First-principles data

crystal & system & method & remark & result \\
\hline
fluorinated monoclinic HfO2(-111), with 18.3 F per nm² & one impact of a neutral 50 eV Ne atom, incident along the normal, on a line that passes 1.14 Å from F 1.0 Å above the top and 1.30 Å from Hf 0.5 Å below the top, slab at 0 K & r2SCAN molecular dynamics & one trajectory, not a mean & final E_k(remaining atoms) at t = 465 fs 12.50 eV; final potential energy gain after 465 fs 15.40 eV; energy transferred to the surrounding solid, modelled by damping, over the full 465 fs trajectory 22.76 eV \\
rearranged form of amorphous Si3N4 with F and NH & one impact of a neutral 50 eV Ar atom, incident at 75° from the normal, on a line that passes 0.80 Å from H 0.7 Å above the top and 1.53 Å from N at the top, slab at 0 K & r2SCAN molecular dynamics & one trajectory, not a mean; a learned potential made the glass & final E_k(remaining atoms) at t = 289 fs 6.61 eV; final potential energy gain after 289 fs 8.61 eV; energy transferred to the surrounding solid, modelled by damping, over the full 289 fs trajectory 7.51 eV \\